| Compound | Symmetry | Functional | Maximum magnetic moment on an individual atom [μB] | Magnetization [T] | Magnitude of the spin polarisation of the Fermi-level density of states [%] | min(E_non-FM) − E_FM [meV per magnetic atom] |
|---|---|---|---|---|---|---|
| MgFeSn4 intermetallic | I4/mcm, No. 140 | r²SCAN | 2.48 | 0.00 | 0.00 | -183 |